DFT results

When AlInTi4N2 (space group P-6m2) is calculated with r2SCAN (remark: metallic, and in good metals electrons carry most of the heat), the Pugh's ratio B/G is 1.42, the longitudinal elastic wave velocity (vl) is 7.54 km/s, the transverse elastic wave velocity vt is 4.55 km/s, the average acoustic velocity is 5.03 km/s, the Debye temperature (ΘD) is 626 K and the minimal lattice thermal conductivity (k_min) is 1.6 W/m-K. When Ag3C2O6 (space group P-1) is calculated with r2SCAN+rVV10, the average net Bader charge per Ag atom is 0.78 e, the average net Bader charge per C atom is 2.35 e and the average net Bader charge per O atom is -1.18 e. We ran r2SCAN+rVV10 on C13H9NO5 (space group P-1) and found that its hole effective mass at 9° from [11−1] is 9.0 mₑ and its hole effective mass at 16° from [1−11] is 17 mₑ. When strontium zinc niobate (space group P-3m1) is calculated with r2SCAN, the magnitude of the Nb quadrupole coupling constant is 7.65 MHz and the highest NQR transition frequency for Nb is 1.27 MHz. We ran r2SCAN on Ti6AuAs2 (space group P-62m) and found that its compression modulus is 145 GPa. When La3ReO6Cl3 (space group P63/m) is calculated with r2SCAN, the number of 5d electrons per lanthanum atom in filled states is 1.1, the occupied La 5d band center relative to the valence band maximum is -4.58 eV, the number of 4f electrons per lanthanum atom in filled states is 0.2, the occupied La 4f band center relative to the valence band maximum is -3.57 eV, the number of 5d electrons per rhenium atom in filled states is 4.0 and the occupied Re 5d band center relative to the valence band maximum is -5.95 eV. We ran r2SCAN on LaY2SnN (space group P4/mmm) and found that its shortest Y–N distance is 2.42 Å, its shortest La–N distance is 2.53 Å and its shortest La–Sn distance is 3.42 Å. We ran r2SCAN on Fe6TiGe (space group P4/mmm) and found that its closest Fe–Fe contact distance is 2.52 Å, its shortest Fe–Ge distance is 2.52 Å and its shortest Ti–Fe distance is 2.53 Å. When Au2RhCa4 (space group R-3m) is calculated with r2SCAN, the (ρλ)_max (worst transport axis) is 26.6 ×10⁻¹⁶ Ω m². We ran r2SCAN+rVV10 on Pb3SI3Br (space group P21/m) and found that its C46 is 1.5 GPa. When NpPO4 (space group P21/c) is calculated with r2SCAN+U, the shortest P–O distance is 1.53 Å and the shortest Np–O distance is 2.44 Å. We ran r2SCAN+U on BiCrO3 (space group R3m) and found that its magnetization M is 0.0 μB/atom. In the lab, BiCrO3 (C2/c) shows a saturation moment per atom of 0.01 μB (in a saturating field, approximate weak net moment of antiferromagnet, below 120 K).